DFT results

Within PBEsol, a MnFe2Co2(0 1 0) slab in Imm2 (3.5 Å thin film) is found to have a surface energy of 3.07 J/m2.
Y2HfB6 in R-3m was studied in PET-OMAD-S (machine-learned potential), where its formation energy equals -0.75 eV/atom.
Within PET-OMAD-S (machine-learned potential), TiWAl3Sn in Fdd2 is found to have a volume of 19.3 Å³/atom.
a chalcopyrite copper indium ditelluride(1 1 0) slab (8.7 Å thin film) was studied in LDA, where its surface energy equals 0.50 J/m2.
Within PET-OMat-S (machine-learned potential), a titanium(II) selenide(0 0 1) slab in Pnma (6.2 Å thin film) is found to have a surface energy of 0.57 J/m2.
A substitutional Bi impurity at the Se site (Bi_Se) (site 1 of 3) in W3MoS5Se3 in Cm (1-in-6 replacement) was studied in PBE (remark: doubtful: the moment doesn't fit the electron count, so bands are partly filled on this k-mesh), where its net spin moment of the cell equals 0.749 μB and its largest spin moment on one atom equals 0.089 μB.
A neutral Si vacancy defect (Vac_Si) (site 2 of 2) in ordered Ge0.25Si0.75O2 in Cmmm (simulation box of 24 atoms) was studied in LDA (remark: doubtful: the moment doesn't fit the electron count, so bands are partly filled on this k-mesh), where its net spin moment of the cell equals 2.533 μB and its largest spin moment on one atom equals 0.362 μB.
Within r²SCAN+D3(BJ), WMoTe2Se2 in Pm is found to have a volume of 23.1 Å³/atom.